With DFT-r2SCAN, we obtain for In₂AlN₃ (P3m1) ((0001) in-plane biaxial strain of -1%) a cell volume per atom of 14 A^3/atom.

With DFT-r2SCAN, we obtain for CsLiI₂ (P4/nmm) (+1.5% [001] uniaxial strain) a cell volume per atom of 43 A^3/atom.